NbMoTe4, sheet by PBE -> minimum optical phonon frequency ω_min at the Γ point (imaginary modes negative) 69.79 cm⁻¹
stishovite (silicon dioxide), +2.4% uniaxial strain along [110] by PBEsol -> minimum optical phonon frequency ω_min at the Γ point (imaginary modes negative) 219.8 cm⁻¹, direction-averaged optical dielectric constant 3.500; vs experiment: unstrained SiO2 (α-quartz, P3121): electronic permittivity = 2.4
CaSnS₃ [R3m] by PET-OMat-S (machine-learned potential) -> minimum optical phonon frequency ω_min at the Γ point (imaginary modes negative) 55.21 cm⁻¹
Ca2SO [P4/mmm] by vdW-DF-C09 -> minimum optical phonon frequency ω_min at the Γ point (imaginary modes negative) -149.4 cm⁻¹
wurtzite aluminium antimonide [P6₃mc] by PBEsol -> minimum optical phonon frequency ω_min at the Γ point (imaginary modes negative) 44.19 cm⁻¹
RuCoIrSi₆ [P3m1] by PET-OMat-S (machine-learned potential) -> minimum optical phonon frequency ω_min at the Γ point (imaginary modes negative) 74.63 cm⁻¹
BiSb [R3m], +4.5% uniaxial strain along [0001] by LDA -> minimum optical phonon frequency ω_min at the Γ point (imaginary modes negative) 94.92 cm⁻¹
CdTeMoO₆ [P4̄2₁m], +2% biaxial strain in the (001) plane by PBE+D3(BJ) -> minimum optical phonon frequency ω_min at the Γ point (imaginary modes negative) 36.82 cm⁻¹
Sr2GaTaO6 [I4/m], -3% uniaxial strain along [001] by PBEsol -> minimum optical phonon frequency ω_min at the Γ point (imaginary modes negative) -86.53 cm⁻¹, direction-averaged optical dielectric constant 4.541, direction-averaged n(0) 2.131, optical birefringence (extraordinary minus ordinary) 0.005
In₂AlAs₃ [Imm2], on the lattice of In2GaAs3 by PBEsol -> minimum optical phonon frequency ω_min at the Γ point (imaginary modes negative) 52.75 cm⁻¹
Ge₅Si [Imm2] by PBEsol -> minimum optical phonon frequency ω_min at the Γ point (imaginary modes negative) 75.48 cm⁻¹
GaAl₃N₄ [P4̄3m], +1.8% shear strain between [001] and [110] by CHGNet 0.3.0 (machine-learned potential) -> minimum optical phonon frequency ω_min at the Γ point (imaginary modes negative) 205.7 cm⁻¹
tetragonal PbTiO3 [P4mm], +1.6% biaxial strain in the (001) plane, other dimensions held by PET-MAD-S 1.6 (machine-learned potential) -> minimum optical phonon frequency ω_min at the Γ point (imaginary modes negative) 90.39 cm⁻¹
hcp Rh [P63/mmc] by LDA -> minimum optical phonon frequency ω_min at the Γ point (imaginary modes negative) 159.3 cm⁻¹
NaGa₂ [I4/mmm] by MACE-MPA-0 (machine-learned potential) (remark: doubtful: it relaxed to a cell whose proportions differ from the given one's by over 8%) -> minimum optical phonon frequency ω_min at the Γ point (imaginary modes negative) 82.42 cm⁻¹
Sc5AlN6 [P4/mmm] by PET-OMat-S+D3(BJ) (machine-learned potential) -> minimum optical phonon frequency ω_min at the Γ point (imaginary modes negative) -67.19 cm⁻¹